Calculated properties

compound  symmetry  case  functional  result
tetragonal SrPtIn6  P4/mmm  -  MACE-MPA-0 (machine-learned potential)  volume per atom 26.9 A^3/atom
tetragonal V5RuGe2  P-4m2  -1.6% uniaxial strain along [100]  MACE-MPA-0 (machine-learned potential)  elastic strain energy 2.577 meV per atom; uniaxial stress σ (positive in tension) -3.913 GPa
tetragonal MgCo2In  P4/mmm  -  MACE-MPA-0 (machine-learned potential)  volume per atom 14.7 A^3/atom
Cd6Ni  R-3  -  DFT (r2SCAN)  volume per atom 19.1 A^3/atom
orthorhombic Au6InSn  Fmmm  -  DFT (r2SCAN)  unit-cell parameter a 7.375 Å; lattice parameter b 7.380 Å; cell length c 11.31 Å; ρ 15.28 g/cm^3; ⟨dNN⟩ 2.801 Å
tetragonal InBi  P4/mmm  at 4 GPa  DFT (r2SCAN)  unit-cell parameter a 3.332 Å; cell length c 4.977 Å; ρ 9.732 g/cm^3; ⟨dNN⟩ 3.332 Å; shortest bond length from Bi to its first coordination sphere 3.332 Å; longest Bi bond length in the first coordination shell 3.427 Å
Zn3Y2O6  R3m  -  evGW0@r2SCAN  theoretical electronic band gap 3.27 eV
ScAgCr2O8  I-4m2  -  DFT (PBEsol)  volume per atom 12.2 A^3/atom